Q: What does DFT-HSE06 give for a neutral gallium-site vacancy (V_Ga) (site 3 of 5) in trigonal InGa5N5Sb (P3m1) (36-atom host supercell, chemical potentials taken from the elemental phases) (remark: doubtful: it includes the strain energy of another functional's geometry)?
A: The formation energy E_f is 7.50 eV.

Task: estimate the N12 result for a neutral Mo-on-Ga antisite (10-fold site) in Sc2MoGa5 (I4mm) (32-atom cell, from the pure elements) (remark: doubtful: it includes the strain energy of another functional's geometry).
Answer: formation energy E_f 0.94 eV

Task: estimate the DFT-r2SCAN result for neutral antisite niobium on the palladium sublattice (Nb_Pd) in cubic NbFe4Pd (F-43m) (24-atom host supercell, chemical potentials taken from the elemental phases).
Answer: formation energy E_f 0.51 eV

Task: estimate the SevenNet-l3i5 (machine-learned potential) result for a neutral iron-site vacancy (V_Fe) (7-fold site) in rhombohedral ScMo2Fe9 (R-3m) (36-atom host supercell, chemical potentials taken from the elemental phases).
Answer: formation energy E_f 1.09 eV